Calculations on an O atom (bonded to 1 In, 1 Ga and 2 Zn; 3.31 Å from the defect) at interstitial H (charge -1; as a hydroxyl; nearest metals Ga at 2.5 Å, In at 2.7 Å, In at 3.0 Å, Ga at 3.1 Å and Zn at 3.1 Å) in amorphous 1:2:1 indium-gallium-zinc oxide with LAK on r2SCAN geometries (remark: such values missed their lab check; a learned potential made the glass; it may ionize in a larger cell; metals trap two of the electrons, and in HSE06 such forms are almost never as stable as charge +1) yield a C_Q (e²qQ/h) of ¹⁷O of 0.80 MHz. With r2SCAN with semicore states, we obtain for an O atom (bonded to 3 Ga at 1.84 to 2.13 Å) in amorphous 1:4:1 indium-gallium-zinc oxide (defect-free, quenched sample 8) (remark: such values missed their lab check; a learned potential made the glass) a C_Q (e²qQ/h) of ¹⁷O of 6.05 MHz. With r2SCAN, we obtain for an O atom (bonded to 3 Ga; to 2 Ga without the defect; 3.75 Å from the defect) at interstitial H (charge -1; as a hydroxyl; nearest metals Ga at 2.5 Å, Ga at 2.5 Å, Ga at 2.6 Å, Ga at 2.6 Å and Ga at 2.9 Å) in amorphous ternary oxide containing indium and gallium in a mole ratio of 1 to 5 (remark: such values missed their lab check; a learned potential made the glass; metals trap two of the electrons, and in HSE06 such forms are almost never as stable as charge +1; includes a lasting rearrangement of the glass; the sign means little, as η is near 1) a C_Q (e²qQ/h) of ¹⁷O of -5.04 MHz and an electric field gradient asymmetry parameter of 0.99. With LAK on r2SCAN geometries, we obtain for an O atom (bonded to 1 In, 1 Ga and 2 Zn at 1.87 to 2.10 Å) in amorphous 3:2:1 indium-gallium-zinc oxide (defect-free, quenched sample 8) (remark: such values missed their lab check; a learned potential made the glass) a C_Q (e²qQ/h) of ¹⁷O of 1.26 MHz.